Calculated properties

the reaction NH3* → NH2* + H* on Mo(110) precovered with 1.1 PhMe per nm², 1.75 nm² cell; harmonic transition-state theory on RPBE//rev-vdW-DF2; log10 of the rate constant of the forward reaction in s⁻¹ at 200 °C 5.2; log10 of the rate constant of the forward reaction in s⁻¹ at 300 °C 6.4; log10 of the rate constant of the forward reaction in s⁻¹ at 400 °C 7.3; log10 k<sub>b</sub> (s⁻¹ per site, unit coverages) at 300 °C -0.4
OH + H on Ge(100)-(2×1), one each per dimer, OH same-side along the row, recoil ejection of GeH from the surface, kick along the outward normal to the group GeH as a whole, which has 3 Ge-Ge bonds to the surface and whose Ge lies 2.12 Å below the highest atom, 1.28 nm² cell at 0 K, one trajectory after a recoil of 8.223 eV; r2SCAN molecular dynamics; Δz(GeH, t = 11.8 fs) 0.54 angstrom; Δz(GeH, t = 23.8 fs) 1.03 angstrom; Δz(GeH, t = 38.8 fs) 1.54 angstrom; Δz(GeH, t = 55.3 fs) 2.01 angstrom; Δz(GeH, t = 75.67 fs) 2.52 angstrom; Δz(GeH, t = 98.26 fs) 3.01 angstrom
α-phase Ga<sub>2</sub>O<sub>3</sub> (space group R-3c) with 6.25% of the Ga atoms replaced by Hf (2.6×10²¹ cm⁻³), periodic array of neutral dopants, at the undoped r2SCAN lattice, no spin-orbit coupling; TASK on r2SCAN geometries (remark: not checked against measurements); band velocity renormalization v/v<sub>undoped</sub> at the Fermi surface (corrected for Brillouin-zone folding) 0.91; band-unfolding weight on the Fermi surface 87 %; projection of the band onto Hf atoms at the Fermi surface 6.3 %; host band weight on the substitution site before doping (at the Fermi surface) 3.3 %
gaseous GeMe(SiH3), name: methyl(silyl)germanium; binary-encounter-Bethe (BEB) theory on G0W0 levels//ωB97X-D3(BJ) (remark: not checked against measurements); total cross section for ionization by electron impact at 70 eV 12.4 Å²; total cross section for ionization by electron impact at 100 eV 11.4 Å²; total cross section for ionization by electron impact at 200 eV 8.31 Å²; total cross section for ionization by electron impact at 500 eV 4.58 Å²; total cross section for ionization by electron impact at 1000 eV 2.70 Å²
monoclinic HfO<sub>2</sub>(001) after amination, with bridge-bonded NH<sub>2</sub> at 3.8 nm⁻² and bridge-bonded OH at 3.8 nm⁻², C atom (bonded to O and 2 C, and to N of the surface) of intact adsorbed hexafluoroacetylacetone (enol), coverage 0.95 per nm²; r2SCAN ΔSCF on r2SCAN+rVV10 geometries (remark: not checked against measurements; the surface is metastable, as it has a lower form; at best metastable, as a reacted form is lower; a bond of the surface opens); C 1s ΔBE (ref. C in gas-phase hfacH, bonded to O and 2 C, bonds to non-H atoms 1.23, 1.43 and 1.54 Å) -2.08 eV; initial-state part of the C 1s shift (relative to C bonded to O and 2 C in gaseous Hhfac, 1.23, 1.43 and 1.54 Å from its heavy neighbours) -0.92 eV; final-state (screening) part of the C 1s shift (relative to C bonded to O and 2 C in gaseous Hhfac, 1.23, 1.43 and 1.54 Å from its heavy neighbours) -1.16 eV
[Cu(C<sub>6</sub>H<sub>4</sub>O<sub>2</sub>)<sub>2</sub>]³⁻(aq), roughly seesaw, singlet, ligand bound by 4 phenolic O; ligand, in any protonation state: catecholate; B3LYP-D4/C-PCM with 12 explicit outer waters; average copper–phenolic O bond length 2.123 angstrom; number of hydrogen bonds donated to outer-sphere water molecules 0.00; total number of HBs accepted from the outer solvating waters 8
Ti<sub>2</sub>N (titanium nitride) in #136, substitutional vanadium on the Ti site, rich limits set by the pure elements or spontaneous vacancies, ignoring other compounds; PBEsol on r2SCAN geometries (remark: not checked against measurements); V impurity formation energy in the Ti-rich limit, referenced to bulk V 0.64 eV; V impurity formation energy in the N-rich limit, referenced to bulk V -1.56 eV
alpha-Al<sub>2</sub>O<sub>3</sub>, F<sub>O</sub>-C<sub>O</sub> associate, charge +1, spin 1, about C1 symmetry, nucleus: Al with 5 O at 1.85 to 1.99 Å and 1 C at 1.97 Å, 1.97 Å from the atom with the most spin; HSE06 (remark: the ground state is unsure; the isotropic part lacks core polarization); isotropic ²⁷Al HFCC 12.1 MHz; ²⁷Al anisotropic hyperfine constant b (A∥ = a + 2b) 4.26 MHz